Computed values

GW (G₀W₀@PBEsol) gives TiGe (Cmmm) a calculated energy gap of 0.0 eV.

hybrid DFT (HSE06) gives TiRhCoGa (F-43m) (remark: not the ground state) a calculated energy gap of 0.0 eV.

r2SCAN+SOC gives Zr2AgNi3In2 (P-4m2) (-1.5% uniaxial deformation along [001]) a calculated energy gap of 0.0 eV.

optPBE-vdW predicts that CdMg2ZnS4 (P3m1) has a calculated energy gap of 1.8 eV.

DFT-PBEsol predicts that CdInBr3 (Pnma) (keeping the MgInBr3 lattice) has a calculated energy gap of 1.6 eV.

hybrid DFT (HSE06) predicts that Cs3K2AgSb2 (R-3m) has a calculated energy gap of 1.5 eV.

hybrid DFT (HSE06) gives Nb5Ta (P-62m) (keeping the Hf5Ta lattice) a calculated energy gap of 0.0 eV.

HSE06@PBE gives SnGe2SiO8 (Cmmm) (-0.8% uniaxial deformation along [010]) a calculated energy gap of 3.8 eV.

HSE03 gives Ge4SeTe3 (Pmc2_1) (biaxially strained by +1.5% in the (001) plane) a calculated energy gap of 0.7 eV.

DFT-PBEsol gives BaCoBi2 (Cmcm) a calculated energy gap of 0.0 eV.

WC predicts that L10-ordered PdFe (remark: not the ground state) has a calculated energy gap of 0.0 eV.

DFT (LDA) gives NbSn2S6 (C2/m) (uniaxially strained by +3% along [001], zero transverse strain) a calculated energy gap of 0.0 eV.

GLLB-SC predicts that Cd5ZnSTe5 (Pmm2) has a calculated energy gap of 1.3 eV.

rev-vdW-DF2 predicts that AlSH (P1) (on the lattice of GaSH) has a calculated energy gap of 2.0 eV.

DFT (r2SCAN) gives SiSn (P-3m1) (+1% uniaxial deformation along [11-20]) (remark: doubtful) a calculated energy gap of 0.4 eV.

hybrid DFT (HSE06) predicts that Ir2CoAl2 (I4/mmm) has a calculated energy gap of 0.0 eV.

evGW@r2SCAN gives Sr3MgO4 (Pm-3m) a calculated energy gap of 4.7 eV.

SCAN+rVV10 predicts that C3H12GaN (R3m) has a calculated energy gap of 6.0 eV.

HSE06+D3 gives C23H25NO4 (P-1) (at 2 gigapascals) a calculated energy gap of 2.6 eV.

hybrid DFT (HSE06) gives Hf4SnS4Se6 (P3m1) (uniaxially strained by +3% along [1-100], zero transverse strain) a calculated energy gap of 1.0 eV.

hybrid DFT (HSE06) predicts that YInMn2O7 (Imma) has a calculated energy gap of 2.9 eV.

vdW-DF2 predicts that B4NAsSb2 (Amm2) has a calculated energy gap of 0.0 eV.

HSE03+SOC predicts that Cs2NaZnF6 (Fm-3m) (biaxially strained by -0.5% in the (111) plane) has a calculated energy gap of 0.0 eV.

BEEF-vdW gives Cr2B3 (Cmcm) (+0.5% uniaxial strain along [010]) a calculated energy gap of 0.0 eV.